DFT results

Q: What does MACE-MPA-0+D3(BJ) (machine-learned potential) give for Ge2HfSiN4O2 (P1) (remark: doubtful: the cell and its end members may not have kept one structure)?
A: The energy of mixing from GeSiN2O and GeHfN2O in the Cm structure is 41.71 meV/atom.